Computed values

A sheet of ZrSSe was studied in GGA-PBE (remark: without LO-TO splitting), where its highest phonon wavenumber at q = 0 (without LO–TO splitting) equals 310 1/cm. Mg3Zn5O8 in P3m1 (P3m1 order with 25% unlike pairs) was studied in SevenNet-l3i5 (machine-learned potential), where its E_form equals -1.89 eV/atom. orthorhombic AlGaB2N4 in Amm2 was studied in GGA-PBEsol, where its bulk elastic modulus equals 267 GPa. Within GGA-PBE, VO2 in I41/amd (on the lattice of HfO2) is found to have a maximum atom-resolved spin moment of 1.199 Bohr magnetons. monoclinic CrCuO2F2 in P2_1/m was studied in PBE+U, where its E_form equals -1.87 eV/atom. Within r²SCAN, an atomically thin sheet of CdBr2 (ε_biax = +1.5% in plane) is found to have an E_strained − E_unstrained of 2.508 meV atom⁻¹ and a mean in-plane stress (σxx + σyy)/2 (negative in compression) of 0.565 N/m. rhombohedral RuMgO3 in R-3 was studied in HSE (remark: doubtful: the run may have ended in a false, metastable or unconverged electronic or spin state), where its maximum atom-resolved spin moment equals 0.000 Bohr magnetons. face-centered cubic Ru was studied in GGA-PBEsol, where its elastic stiffness constant C44 equals 271.4 GPa, its νH equals 0.252, its longitudinal sound velocity vl (polycrystalline) equals 7.010 km/s, its transverse acoustic velocity vT in polycrystalline form equals 4.037 km/s and its Debye temperature from elastic wave velocities equals 562.2 K. As measured, Ru (P63/mmc) has a transverse speed of sound of 3668 m/s, or 3.668 km/s (polycrystal, 293 K). As measured, Ru (hcp, P63/mmc) has a Poisson's ratio of 0.25 and a longitudinal speed of sound of 6530 m/s (293 K). As measured, Ru (hexagonal, P63/mmc) has a Debye temperature of 600 K (approximate).